{"formula": "dried amorphous SiO₂ surface exposing strained Si sites (free OH density 1.4 nm⁻²)", "case": "reaction O-H* + Ru(tmm)(CO)3 → O-Ru(CO)3(tmm·H)* (Ru(tmm)(CO)3 = tricarbonyl(trimethylenemethane)ruthenium), 1.45 nm² cell, gas at 10 Pa", "xc": "transition-state theory on optB88-vdW//r²SCAN+rVV10", "remark": "r2SCAN+rVV10 missed its lab check on sticking probabilities; a lower path may exist; one patch of a glass that a learned potential made; the saddle covers only part of the step; the saddle may be that of another motion; the slab has a lower form", "activation energy of the reaction from the adsorbed state, from the local Arrhenius slope at 250 °C [eV]": 0.78, "log10 of the first-order rate constant for reaction of the adsorbed species, in s⁻¹, at 250 °C": 5.1, "log10 of the rate constant of the reverse reaction in s⁻¹ at 250 °C": 3.6, "log10(forward TOF / s⁻¹) at 250 °C, without the back reaction": -0.9}
{"formula": "clean (0001) facet of Ru", "case": "reaction Ru(EtCp)2 → C14H17Ru* + H* (by C-H scission; Ru(EtCp)2 = bis(ethylcyclopentadienyl)ruthenium) at a full inhibitor layer of N,N-dimethylaniline (bound by PhNMe2 → C8H10N* + ½ H2; 1.9 per nm²), 1.57 nm² cell, gas at 10 Pa", "xc": "transition-state theory on rev-vdW-DF2//r²SCAN+rVV10", "remark": "not checked against measurements; with estimated vibrations", "activation energy of the reaction from the adsorbed state, from the local Arrhenius slope at 250 °C [eV]": 1.29, "log10 of the first-order rate constant for reaction of the adsorbed species, in s⁻¹, at 250 °C": 0.4, "log10 of the rate constant of the reverse reaction in s⁻¹ at 250 °C": 11.0, "log10 γ (γ = reaction probability per collision) at 250 °C": -11.9}
{"formula": "β-Si3N4(0001) with 6.0 OH and 6.0 NH per nm², carrying the product of O-H* + MoF6 → O-MoF5* + HF", "case": "reaction MoF5* + H2 → MoHF4* + HF, 1.50 nm² cell, gas at 10 Pa", "xc": "transition-state theory on rev-vdW-DF2//r²SCAN+rVV10", "remark": "not checked against measurements; the slab has a lower form", "activation energy of the reaction from the adsorbed state, from the local Arrhenius slope at 250 °C [eV]": 1.43, "log10 of the first-order rate constant for reaction of the adsorbed species, in s⁻¹, at 250 °C": -3.9, "log10 of the rate constant of the reverse reaction in s⁻¹ at 250 °C": 7.2, "Arrhenius activation energy for product desorption into the gas phase at 250 °C [eV]": 0.55, "log10 of the desorption rate constant of the gaseous product in s⁻¹ at 250 °C": 10.7, "log10 γ (γ = reaction probability per collision) at 250 °C": -17.0}
{"formula": "a-Al₂O₃ with a surface OH coverage of 7.2 per nm²", "case": "reaction [C6H5N]H* + Mo(NMe2)4 → [C6H5N]Mo(NMe2)3* + HNMe2 (Mo(NMe2)4 = tetrakis(dimethylamido)molybdenum) at a full inhibitor layer of aniline (bound by aniline + OH* → C6H6N* + H2O; 4.5 per nm²), less one molecule per cell,, 1.11 nm² cell, gas at 10 Pa", "xc": "transition-state theory on rev-vdW-DF2//r²SCAN+rVV10", "remark": "not checked against measurements; an unconfirmed saddle; its electronic state is in doubt; one patch of a glass that a learned potential made; the slab has a lower form; with estimated vibrations", "activation energy of the reaction from the adsorbed state, from the local Arrhenius slope at 250 °C [eV]": 2.52, "log10 of the first-order rate constant for reaction of the adsorbed species, in s⁻¹, at 250 °C": -14.8, "log10 of the rate constant of the reverse reaction in s⁻¹ at 250 °C": 9.2, "log10 γ (γ = reaction probability per collision) at 250 °C": -28.7}